DFT results

At the r²SCAN+rVV10 level, the reaction Sn-O + H2O → Sn-OH + H-O of one molecule with one Sn-O bond in a-ZnSnO<sub>3</sub> (at one 2.29 Å bond picked for a low product, with the attacked Sn bonded to 6 O, and the leaving O to 2 Zn and 2 Sn at angles of 97°, 102° and 133° to the bond, in the product) (remark: a learned potential made the glass; other bonds change too; the attacked bond doesn't fully break) shows a net atomic charge on the attacked Sn (Bader) of 2.55 e, a Bader charge q(O) of the leaving atom of -1.33 e, a partial charge (Bader) on the molecule's O of -1.30 e and a Bader charge of the transferred hydrogen of 0.64 e. At the r²SCAN+rVV10 level, the reaction Sn-O + H2O → Sn-OH + H-O of one molecule with one Sn-O bond in amorphous SnO2 (at one 1.97 Å bond picked for a low product, with the attacked Sn bonded to 5 O, and the leaving O to 2 Sn at an angle of 142° to the bond, in the product) (remark: a learned potential made the glass; other bonds change too; the attacked bond doesn't fully break) shows a net atomic charge on the attacked Sn (Bader) of 2.58 e, a Bader charge q(O) of the leaving atom of -1.31 e, a partial charge (Bader) on the molecule's O of -1.31 e and a Bader charge of the transferred hydrogen of 0.65 e.